Calculated properties

compound	symmetry	system	theory	remark	trap level Et − Ev (2-/-) [eV]	trap depth Ec − Et (2-/-) [eV]
monoclinic HfO2	P21/c	Ca on Hf's site, net spin 1 μB at charge -1 and 0 μB at charge -2	DD-r2SCAN	one charge is never the lowest (negative U)	1.41	5.17